Relaxed structures from a DFT study of interstitial Ag near the interface of amorphous HfO2 on amorphous InGaZn4O7

They can include metastable forms and reference structures, such as a clean host or a free molecule. Learned potentials proposed many of the starting structures, and made any amorphous part.

A periodic cell (AgGa11Hf40In11O157Zn44, charge +1), relaxed in HSE06:
264
Lattice="11 0 0 0 11 0 0 0 26.5684" pbc="T T T"
O 4.371 8.609 0.133
O 10.926 7.105 0.537
O 2.914 6.487 0.638
In 1.441 2.507 0.815
O 6.75 8.945 0.898
O 9.696 9.47 0.882
Zn 7.285 7.056 0.985
Zn 0.141 10.767 1.03
O 6.117 5.502 1.307
Zn 5.927 1.772 1.38
O 1.268 4.465 1.431
Zn 2.809 8.357 1.4
O 1.831 9.953 1.53
O 5.127 10.981 1.478
In 7.969 10.464 1.574
Zn 4.354 6.01 1.93
O 10.865 1.557 2.021
Zn 3.286 0.081 2.131
Zn 10.105 7.903 2.171
O 7.822 1.382 2.295
O 2.621 1.884 2.438
Zn 5.426 9.233 2.413
O 5.451 3.164 2.617
O 8.893 4.064 2.729
Zn 6.941 4.329 2.675
O 8.415 7.055 2.666
Ga 9.302 2.306 2.777
O 4.205 7.79 2.902
Zn 1.46 5.146 3.171
O 3.445 5.386 3.584
O 7.041 9.933 3.597
Zn 0.999 1.845 3.691
In 3.75 3.191 3.705
O 0.113 6.492 3.658
Ag 6.4 7.179 3.709
O 10.223 9.158 3.941
O 3.982 10.583 3.985
In 9.085 5.67 4.129
Zn 5.775 0.225 4.392
O 1.733 3.517 4.413
O 9.978 1.863 4.519
O 7.089 4.91 4.645
O 2.17 8.346 4.586
Ga 3.52 6.963 4.675
Zn 10.223 10.946 4.741
Ga 0.387 7.944 4.764
Zn 8.269 8.945 4.773
O 1.292 0.299 5.089
O 5.014 2.072 5.05
Ga 2.75 10.016 5.152
Zn 6.363 3.367 5.483
O 8.302 7.219 5.678
O 5.061 7.348 5.673
Zn 1.056 4.674 5.877
O 10.051 4.957 5.874
Zn 9.584 3.049 6.11
O 8.908 10.392 6.111
O 2.418 6.08 6.189
Zn 6.554 6.096 6.267
O 6.015 10.819 6.383
Ga 1.21 1.362 6.635
O 0.108 7.926 6.576
O 7.775 2.413 6.729
Zn 4.693 1.3 6.779
Zn 5.299 8.944 6.833
Ga 7.677 0.506 6.944
O 0.501 3.011 6.914
O 5.358 4.493 6.917
O 3.292 9.482 6.877
In 9.483 6.584 7.334
O 2.867 1.106 7.385
Zn 10.272 9.575 7.412
Zn 3.703 5.304 7.494
Zn 2.001 7.694 7.552
O 0.061 0.366 7.674
O 7.628 5.542 7.991
O 6.27 8.302 8.405
O 5.24 2.018 8.516
In 6.575 3.66 8.453
Ga 2.682 10.47 8.478
O 7.687 0.252 8.743
Zn 0.643 3.904 8.712
O 10.691 5.589 8.724
O 9.381 8.406 8.736
O 3.459 6.899 8.76
O 1.395 9.164 8.795
O 2.609 4.166 8.904
Zn 3.325 2.374 9.212
Ga 0.249 0.952 9.422
Zn 5.746 0.519 9.618
In 6.751 6.49 9.637
O 4.183 10.242 9.624
Zn 4.569 8.306 9.681
O 2.05 0.811 9.804
O 10.684 2.618 9.803
In 7.702 9.352 9.818
O 5.353 4.944 10.044
In 10.913 8.98 10.3
Zn 8.272 1.371 10.424
O 7.368 3.145 10.405
In 3.293 5.565 10.425
O 10.102 10.922 10.361
Ga 10.302 5.951 10.457
O 8.459 6.125 10.865
O 6.235 8.061 10.92
O 4.058 2.143 11.047
O 0.545 7.165 11.023
O 6.929 0.018 11.092
Zn 5.563 3.385 11.373
In 3.328 0.038 11.541
O 8.99 8.892 11.484
Zn 8.462 4.285 11.624
O 3.752 7.335 11.568
O 10.479 4.587 11.702
Zn 10.763 2.647 11.76
O 1.569 9.905 11.929
O 2.422 4.736 12.146
Zn 2.042 8.045 12.112
Zn 9.442 10.657 12.238
O 9.086 1.63 12.292
Zn 2.747 2.732 12.408
Zn 8.293 7.417 12.524
Ga 5.179 8.029 12.586
O 4.742 9.826 12.599
Zn 6.408 10.83 12.945
O 1.028 1.895 12.964
Zn 0.581 5.489 13.078
O 5.152 4.019 13.194
O 6.533 7.025 13.397
O 3.713 0.99 13.451
O 8.2 4.122 13.541
O 1.446 7.165 13.713
Zn 1.048 10.895 13.697
O 6.555 1.64 13.803
Zn 3.497 5.002 13.798
Ga 8.282 2.298 13.868
O 9.56 6.681 13.862
O 10.206 9.994 13.874
Zn 6.513 5.1 13.955
Zn 10.756 8.139 14.301
O 7.18 9.586 14.261
O 2.933 3.186 14.433
O 10.936 4.304 14.627
O 4.502 8.153 14.608
Zn 4.07 10.289 14.579
Hf 4.81 2.234 14.692
O 2.2 9.745 14.888
Hf 1.098 2.697 14.993
O 9.323 1.55 15.181
Hf 9.28 5.281 15.338
Hf 2.572 7.729 15.396
Hf 8.745 10.325 15.371
O 3.054 5.765 15.505
Hf 6.514 7.847 15.502
O 0.966 0.854 15.58
O 7.268 5.903 15.598
O 4.765 0.684 16.004
O 5.064 3.779 16.047
O 0.635 7.932 16.113
O 8.466 8.349 16.102
O 8.188 3.773 16.213
O 7.537 0.465 16.532
O 10.253 9.991 16.61
O 1.792 3.311 16.812
Hf 1.31 10.279 16.857
O 5.384 6.576 16.99
O 5.841 9.108 16.952
O 9.814 6.028 17.127
Hf 8.726 2.08 17.21
Hf 3.351 4.619 17.179
O 2.901 8.755 17.167
Hf 6.582 4.712 17.358
Hf 10.102 8.033 17.451
Hf 5.844 0.064 17.651
O 10.227 3.504 18.05
O 1.931 0.702 18.064
Hf 4.474 7.917 18.166
O 10.137 1.025 18.282
O 7.226 2.851 18.306
O 2.987 6.231 18.358
Hf 0.884 2.296 18.508
O 4.88 4.256 18.507
O 0.339 9.377 18.618
O 7.664 5.801 18.728
O 8.75 8.649 18.904
O 4.738 9.865 18.947
O 7.476 0.267 18.994
O 5.078 1.474 19.197
O 2.314 3.799 19.192
Hf 9.532 5.088 19.18
O 0.299 6.851 19.332
Hf 9.341 10.594 19.551
O 5.618 7.412 19.822
Hf 4.172 3.211 20.089
Hf 1.83 5.666 20.097
Hf 7.184 1.964 20.292
Hf 7.647 7.673 20.275
O 8.627 3.612 20.363
Hf 1.048 8.748 20.359
O 0.609 1.986 20.507
O 2.379 10.29 20.549
Hf 4.337 10.949 20.537
O 10.921 4.66 20.72
O 2.718 7.551 20.667
O 8.958 1.102 20.829
O 8.965 6.384 20.914
O 10.854 10.317 21.031
O 5.883 3.387 21.1
O 3.312 1.643 21.162
O 3.555 4.969 21.193
O 8.331 9.497 21.269
O 6.138 0.498 21.414
Hf 9.983 2.713 21.558
Hf 4.675 7.362 21.659
Hf 1.56 0.695 21.816
O 4.695 9.422 21.874
O 6.693 7.965 22.139
O 10.937 7.958 22.052
O 1.383 5.908 22.313
Hf 10.204 5.871 22.445
O 5.731 5.865 22.645
O 7.843 2.507 22.663
Hf 6.575 10.02 22.693
Hf 9.865 9.836 22.827
O 10.823 1.135 22.926
O 1.722 3.238 22.951
Hf 6.532 4.041 22.953
O 1.593 9.707 22.984
Hf 2.942 4.659 23.139
O 10.285 3.919 23.182
O 8.259 5.458 23.41
O 3.556 7.263 23.354
Hf 1.528 7.691 23.432
O 4.609 3.463 23.621
O 8.262 10.852 23.552
O 2.344 0.974 23.757
O 8.824 8.238 23.757
Hf 7.091 7.051 24.056
O 5.713 0.569 24.223
Hf 0.52 2.454 24.463
O 10.959 6.706 24.469
O 6.03 8.863 24.484
Hf 7.745 1.481 24.634
O 10.755 9.657 24.728
Hf 4.035 1.863 24.833
Zn 9.117 4.114 24.872
O 2.459 5.664 24.857
O 7.158 3.55 24.951
Hf 1.812 10.419 24.965
O 9.525 2.078 25.092
O 5.584 6.116 25.257
O 2.134 8.406 25.252
Hf 3.893 7.162 25.451
O 2.376 2.885 25.567
Hf 9.84 8.075 25.616
O 3.642 0 25.727
O 10.968 4.089 25.716
O 8.186 6.963 25.857
O 0.803 0.862 26.038
Hf 5.542 10.172 26.022
Zn 5.862 4.375 26.221
O 7.255 0.376 26.316
O 5.074 2.583 26.365
Hf 1.059 5.636 26.366

A periodic cell (AgGa11Hf40In11O157Zn44, charge +5), relaxed in HSE06:
264
Lattice="11 0 0 0 11 0 0 0 26.5684" pbc="T T T"
O 4.616 8.549 0.061
O 2.826 6.458 0.59
O 0.233 7.409 0.655
Zn 2.054 8.263 0.823
Zn 5.683 1.676 0.964
In 1.089 2.59 0.956
O 1.851 10.113 1.007
Zn 0.004 10.815 0.98
O 9.675 9.464 1.085
Zn 9.53 4.931 1.403
O 5.291 10.744 1.436
O 0.584 4.58 1.527
O 6.03 5.286 1.515
In 7.836 10.347 1.55
Zn 3.306 0.097 1.839
Zn 4.171 5.995 1.876
O 10.676 1.433 2.118
O 2.531 1.867 2.296
Ag 6.808 7.039 2.334
Zn 10.168 7.927 2.31
O 8.752 6.506 2.416
O 5.471 2.566 2.662
O 8.735 3.71 2.7
Zn 6.74 4.013 2.827
O 4.971 7.495 2.761
Zn 5.154 9.335 2.811
O 7.728 0.778 3.08
Ga 9.141 1.965 3.09
O 7.248 8.878 3.075
Zn 1.382 5.113 3.182
O 3.366 5.354 3.557
Zn 0.966 1.724 3.725
In 3.669 3.139 3.661
O 0.076 6.381 3.823
O 4.035 10.602 3.793
Zn 5.827 0.864 4.042
O 10.336 9.023 4.014
O 1.662 3.444 4.32
In 8.993 5.557 4.324
O 2.326 8.228 4.517
O 7.023 4.781 4.608
O 10.061 1.734 4.694
Zn 8.303 8.81 4.79
Ga 3.48 6.715 4.949
Ga 0.521 7.829 4.859
Zn 10.299 10.793 4.87
O 1.387 0.218 5.058
O 4.828 2.243 5.149
Ga 2.869 9.962 5.076
Zn 6.317 3.362 5.704
O 8.258 7.09 5.658
O 5.018 7.309 5.69
Zn 1 4.545 5.865
O 9.998 4.832 5.974
O 6.064 10.863 5.996
O 8.87 10.217 6.073
O 2.371 5.879 6.237
Zn 6.49 6.122 6.194
Zn 9.598 2.922 6.303
Ga 1.241 1.304 6.621
O 0.12 7.814 6.633
Zn 4.682 1.117 6.743
O 7.77 2.329 6.698
Ga 7.643 0.416 6.838
Zn 5.329 8.944 6.756
O 3.464 9.674 6.789
O 0.542 2.954 6.952
O 5.379 4.566 6.997
O 2.862 1.126 7.421
In 9.446 6.534 7.395
Zn 10.324 9.505 7.488
O 10.993 0.358 7.594
Zn 3.678 5.228 7.608
O 7.678 5.477 8.02
Zn 1.605 7.331 7.999
O 6.244 8.263 8.334
O 5.254 1.961 8.448
Ga 2.68 10.42 8.44
In 6.53 3.648 8.543
O 7.6 0.154 8.637
Zn 0.703 3.904 8.748
O 10.944 5.728 8.696
O 9.375 8.335 8.745
O 1.319 9.172 8.739
O 3.343 6.843 8.821
O 2.646 4.118 8.973
Zn 3.332 2.301 9.18
Ga 0.219 0.959 9.357
Zn 5.742 0.471 9.585
In 6.787 6.476 9.62
Zn 4.565 8.262 9.605
O 4.16 10.197 9.601
O 2.003 0.749 9.781
O 10.678 2.631 9.768
In 7.72 9.331 9.783
O 5.386 4.926 10.069
O 10.029 10.957 10.291
Zn 8.286 1.345 10.387
O 7.384 3.112 10.429
Ga 10.373 5.99 10.445
In 10.951 9.061 10.406
In 3.336 5.508 10.505
O 8.523 6.128 10.825
O 6.246 8.059 10.86
O 4.063 2.105 11.021
O 0.608 7.207 10.99
O 6.952 0.009 11.057
Zn 5.587 3.315 11.414
In 3.315 0.023 11.513
O 9.009 8.909 11.479
Zn 8.514 4.29 11.6
O 3.778 7.301 11.584
Zn 10.797 2.642 11.736
O 10.534 4.598 11.662
O 1.544 9.886 11.912
Zn 2.083 8.031 12.119
O 2.432 4.7 12.2
Zn 9.385 10.684 12.232
O 9.11 1.649 12.274
Zn 2.777 2.7 12.432
Zn 8.319 7.416 12.5
Ga 5.206 8.039 12.533
O 4.736 9.823 12.571
Zn 6.398 10.842 12.91
O 1.037 1.901 12.985
Zn 0.607 5.467 13.087
O 5.166 4.008 13.205
O 3.736 1.004 13.432
O 6.543 7.05 13.367
O 8.23 4.146 13.525
O 1.43 7.171 13.709
Zn 1.023 10.923 13.7
O 6.573 1.645 13.777
Ga 8.295 2.319 13.832
Zn 3.524 4.995 13.824
Zn 6.54 5.121 13.907
O 9.558 6.705 13.858
O 10.191 10.026 13.861
Zn 10.752 8.17 14.27
O 7.158 9.61 14.257
O 2.962 3.183 14.495
O 10.949 4.324 14.648
O 4.492 8.176 14.625
Zn 4.064 10.288 14.556
Hf 4.834 2.227 14.689
O 2.182 9.772 14.877
Hf 1.114 2.716 15.009
O 9.312 1.575 15.171
Hf 9.292 5.314 15.331
Hf 2.549 7.747 15.372
Hf 8.726 10.359 15.352
O 3.06 5.784 15.512
Hf 6.496 7.865 15.466
O 0.957 0.886 15.62
O 7.264 5.925 15.576
O 4.768 0.68 15.999
O 5.101 3.789 16.063
O 0.607 7.971 16.108
O 8.442 8.383 16.102
O 8.207 3.819 16.231
O 7.542 0.492 16.552
O 10.23 10.038 16.605
O 1.784 3.319 16.859
Hf 1.292 10.292 16.85
O 5.389 6.569 16.991
O 5.837 9.109 16.954
Hf 3.359 4.611 17.148
Hf 8.751 2.102 17.171
O 9.796 6.061 17.151
O 2.865 8.755 17.16
Hf 6.566 4.734 17.312
Hf 10.05 8.085 17.408
Hf 5.837 0.054 17.629
O 1.91 0.681 18.124
O 10.235 3.527 18.105
Hf 4.454 7.94 18.121
O 10.115 1.049 18.318
O 7.231 2.853 18.278
O 2.961 6.212 18.344
Hf 0.886 2.291 18.541
O 4.88 4.266 18.521
O 0.295 9.389 18.628
O 7.673 5.863 18.784
O 8.741 8.666 18.947
O 4.686 9.884 18.927
O 7.446 0.225 19.025
O 5.062 1.502 19.208
Hf 9.57 5.115 19.186
O 2.304 3.771 19.261
O 0.291 6.838 19.405
Hf 9.332 10.623 19.587
O 5.575 7.394 19.773
Hf 4.172 3.225 20.089
Hf 1.869 5.691 20.051
Hf 7.62 7.533 20.134
Hf 7.162 1.988 20.189
Hf 1.019 8.751 20.338
O 8.573 3.666 20.395
Hf 4.325 10.964 20.524
O 0.572 1.991 20.576
O 2.724 7.59 20.638
O 2.369 10.281 20.661
O 8.922 1.171 20.828
O 10.89 4.653 20.792
O 8.995 6.402 20.954
O 5.898 3.367 21.133
O 10.868 10.336 21.077
O 3.314 1.64 21.249
O 3.583 5.033 21.166
O 6.138 0.55 21.409
O 8.414 9.583 21.397
Hf 9.917 2.78 21.569
Hf 4.665 7.399 21.596
Hf 1.535 0.711 21.838
O 4.767 9.435 21.805
O 6.752 7.938 22.032
O 10.964 8.015 22.122
O 1.388 5.983 22.307
Hf 10.255 5.921 22.434
Hf 6.699 10.029 22.541
O 5.709 5.894 22.634
O 7.963 2.573 22.81
Hf 6.52 4.065 22.944
Hf 9.926 9.838 22.902
O 10.743 1.094 22.985
O 1.75 3.294 23.018
Hf 2.946 4.747 23.085
O 1.49 9.837 23.175
O 10.322 3.98 23.308
O 3.586 7.325 23.342
O 8.181 5.468 23.454
Hf 1.58 7.766 23.465
O 4.576 3.507 23.573
O 8.278 10.811 23.709
O 2.281 1.132 23.944
Hf 7.028 7.106 23.932
O 8.859 8.117 23.865
O 5.802 0.682 24.218
O 5.923 8.884 24.248
Hf 0.439 2.449 24.38
O 0.085 6.801 24.543
Hf 7.866 1.558 24.638
Hf 4.179 1.776 24.586
O 2.473 5.734 24.812
Zn 8.951 4.289 24.907
O 6.979 3.468 24.991
O 10.709 9.647 24.971
O 5.647 6.089 25.238
Hf 1.797 10.494 25.161
O 9.545 2.376 25.303
O 2.251 8.466 25.301
Hf 3.971 7.154 25.418
O 3.738 0.021 25.682
O 1.232 3.683 25.789
Hf 9.761 8.073 25.758
Hf 5.593 10.099 25.858
O 0.768 1.031 26.072
Zn 5.755 4.391 26.204
O 9.75 5.493 26.186
Hf 0.93 5.67 26.201
O 7.722 7.705 26.233
O 4.596 2.729 26.289
O 7.478 9.123 26.338
O 7.148 0.673 26.504

A periodic cell (Ga11Hf40In11O157Zn44), relaxed in r2SCAN:
263
Lattice="11 0 0 0 11 0 0 0 26.5684" pbc="T T T"
O 4.661 8.373 0.114
O 2.864 6.375 0.563
O 0.222 7.407 0.563
Zn 5.692 1.55 1.018
In 1.122 2.59 0.979
O 1.963 10.023 0.984
O 9.709 9.442 1.089
Zn 0.101 10.733 1.113
Zn 2.766 8.295 1.241
O 5.747 4.984 1.322
Zn 9.5 5.062 1.405
O 5.254 10.622 1.393
O 0.614 4.61 1.511
In 7.831 10.21 1.663
Zn 4.415 6.109 1.948
Zn 3.366 0.06 1.974
O 10.72 1.421 2.134
O 2.554 1.845 2.321
Zn 10.271 7.868 2.303
O 8.839 6.573 2.403
O 8.691 3.74 2.595
O 5.532 2.453 2.699
Zn 6.711 4.088 2.681
O 3.894 7.785 2.809
O 7.777 0.823 3.029
Ga 9.139 2.028 3.021
Zn 1.481 5.213 3.121
Zn 5.236 9.094 3.11
O 7.099 9.13 3.279
In 3.716 3.187 3.634
O 3.458 5.348 3.561
O 0.268 6.57 3.75
Zn 0.96 1.832 3.752
O 4.113 10.669 3.846
Zn 5.893 0.883 4.043
O 10.248 9.144 4.003
In 8.899 5.705 4.23
O 1.657 3.545 4.298
O 6.939 4.856 4.496
O 10.023 1.85 4.679
Ga 3.44 6.998 4.654
O 2.216 8.504 4.749
Zn 8.237 8.904 4.79
Zn 10.241 10.911 4.816
Ga 0.458 7.998 4.865
O 1.377 0.369 5.1
Ga 2.888 10.174 5.134
O 4.811 2.312 5.205
O 5.022 7.59 5.426
Zn 6.279 3.469 5.646
O 8.164 7.173 5.696
Zn 1.029 4.718 5.785
O 10.004 4.986 5.85
Zn 6.363 6.271 5.9
O 6.143 10.982 5.997
O 8.9 10.309 6.124
Zn 9.582 3.098 6.219
O 2.405 6.094 6.191
Ga 1.199 1.454 6.643
O 0.047 7.891 6.642
Zn 5.484 9.119 6.585
Zn 4.648 1.144 6.746
O 7.777 2.474 6.728
O 3.626 9.934 6.826
Ga 7.702 0.551 6.856
O 0.504 3.119 6.915
O 5.477 4.793 6.978
In 9.438 6.574 7.362
O 2.814 1.286 7.49
Zn 3.7 5.318 7.493
Zn 10.304 9.6 7.453
O 0.007 0.449 7.649
Zn 1.696 7.416 7.799
O 7.891 5.381 8.195
O 6.351 8.353 8.203
O 5.262 2.033 8.439
Ga 2.696 10.528 8.446
In 6.657 3.643 8.458
O 7.65 0.276 8.673
Zn 0.714 3.981 8.706
O 10.943 5.782 8.713
O 1.399 9.198 8.7
O 3.386 6.938 8.839
O 9.421 8.424 8.781
O 2.673 4.202 8.885
Zn 3.357 2.396 9.179
Zn 4.643 8.375 9.26
Ga 0.245 1.014 9.407
Zn 5.751 0.563 9.586
In 6.788 6.457 9.566
O 4.2 10.261 9.597
In 7.711 9.368 9.743
O 10.745 2.703 9.806
O 2.021 0.77 9.86
O 5.378 4.931 10.078
In 10.971 9.05 10.341
O 10.076 10.983 10.348
Zn 8.284 1.363 10.398
Ga 10.342 5.997 10.445
O 7.393 3.123 10.468
In 3.333 5.529 10.465
O 6.059 8.045 10.732
O 8.493 6.191 10.898
O 4.071 2.13 11.031
O 6.917 0.017 11.073
O 0.574 7.21 11.077
Zn 5.59 3.362 11.371
In 3.34 0.009 11.506
O 8.944 8.945 11.501
Zn 8.463 4.323 11.611
O 10.461 4.621 11.711
Zn 10.804 2.682 11.76
O 1.583 9.83 11.937
O 2.307 4.621 12.113
O 3.737 6.908 12.122
Zn 2.097 7.986 12.159
Zn 9.397 10.693 12.233
O 9.119 1.655 12.294
Zn 2.754 2.691 12.405
Ga 5.216 7.98 12.416
Zn 8.337 7.435 12.52
O 4.713 9.743 12.595
Zn 6.383 10.806 12.912
O 1.021 1.878 13.018
Zn 0.612 5.466 13.067
O 5.162 4.02 13.194
O 6.537 7.09 13.373
O 3.733 0.967 13.457
O 8.214 4.157 13.568
Zn 3.526 5.159 13.61
Zn 1.039 10.921 13.682
O 6.563 1.629 13.79
Ga 8.281 2.319 13.832
O 1.378 7.165 13.765
Zn 6.507 5.143 13.916
O 9.525 6.729 13.907
O 10.2 10.037 13.878
Zn 10.742 8.183 14.284
O 7.128 9.623 14.3
O 2.977 3.233 14.449
Zn 4.072 10.279 14.589
Hf 4.824 2.248 14.675
O 10.953 4.326 14.667
O 4.486 8.264 14.83
O 2.155 9.789 14.903
Hf 1.154 2.744 15.018
O 9.291 1.571 15.187
Hf 9.275 5.3 15.325
O 3.1 5.797 15.429
Hf 2.546 7.754 15.397
Hf 8.721 10.371 15.357
Hf 6.481 7.883 15.481
O 7.238 5.933 15.591
O 0.956 0.927 15.673
O 4.768 0.698 16.024
O 5.133 3.775 16.062
O 0.602 7.981 16.141
O 8.437 8.39 16.112
O 8.197 3.816 16.265
O 7.531 0.484 16.572
O 10.216 10.045 16.618
O 1.844 3.348 16.876
Hf 1.272 10.294 16.867
O 5.338 6.51 17.023
O 5.881 9.079 17.038
Hf 3.409 4.661 17.082
O 9.775 6.048 17.14
Hf 8.743 2.091 17.195
O 2.831 8.754 17.212
Hf 6.577 4.727 17.351
Hf 10.037 8.061 17.419
Hf 5.825 0.049 17.66
O 1.918 0.669 18.149
O 10.243 3.523 18.104
Hf 4.436 7.919 18.143
O 10.109 1.034 18.33
O 7.223 2.825 18.313
O 2.935 6.178 18.345
O 4.867 4.24 18.527
Hf 0.887 2.282 18.555
O 0.274 9.379 18.644
O 7.67 5.837 18.799
O 8.735 8.641 18.941
O 4.641 9.872 18.933
O 7.438 0.201 19.041
O 5.042 1.466 19.215
Hf 9.569 5.104 19.218
O 2.26 3.714 19.352
O 0.25 6.787 19.363
Hf 9.331 10.589 19.604
O 5.587 7.389 19.767
Hf 4.164 3.188 20.088
Hf 1.81 5.628 20.093
Hf 7.17 1.951 20.242
Hf 7.632 7.558 20.205
Hf 1.012 8.724 20.349
O 8.579 3.629 20.409
O 0.558 1.934 20.571
O 2.695 7.544 20.649
Hf 4.304 10.915 20.555
O 2.34 10.261 20.664
O 8.931 1.129 20.843
O 10.884 4.615 20.795
O 8.975 6.375 21.003
O 5.876 3.308 21.149
O 10.842 10.288 21.093
O 3.584 5.01 21.171
O 3.321 1.597 21.296
O 6.131 0.485 21.411
O 8.365 9.492 21.351
Hf 9.933 2.757 21.605
Hf 4.661 7.285 21.592
O 4.724 9.371 21.816
Hf 1.512 0.686 21.885
O 6.713 7.9 22.059
O 10.981 7.95 22.075
O 1.371 5.891 22.298
O 5.771 5.797 22.515
Hf 10.201 5.917 22.564
Hf 6.655 9.967 22.586
O 7.935 2.496 22.787
Hf 9.938 9.723 22.933
O 10.713 1.059 22.98
O 1.694 3.157 22.953
Hf 6.498 3.984 22.997
Hf 2.894 4.622 23.08
O 1.467 9.773 23.163
O 10.31 3.935 23.335
O 3.606 7.182 23.314
Hf 1.619 7.702 23.437
O 8.168 5.353 23.503
O 4.534 3.397 23.562
O 8.295 10.715 23.686
O 8.902 7.966 23.777
Hf 7.022 7.019 23.943
O 2.232 1.044 23.985
O 5.85 0.545 24.157
O 5.914 8.782 24.27
Hf 0.437 2.352 24.441
Hf 4.182 1.597 24.524
O 0.107 6.735 24.477
Hf 7.855 1.445 24.661
O 2.483 5.601 24.791
O 10.684 9.558 24.935
O 6.934 3.32 24.999
Zn 8.951 4.204 24.979
O 5.609 5.909 25.09
O 2.295 8.351 25.245
Hf 1.788 10.351 25.225
O 9.53 2.29 25.309
Hf 3.962 7.005 25.427
O 3.778 10.779 25.515
O 1.181 3.652 25.772
Hf 9.724 8.004 25.835
Hf 5.617 9.979 25.931
O 0.789 0.945 26.114
O 9.747 5.49 26.144
O 7.672 7.51 26.098
O 4.542 2.446 26.239
Zn 5.649 4.199 26.19
Hf 0.978 5.705 26.247
O 7.601 8.982 26.257
O 7.168 0.527 26.477
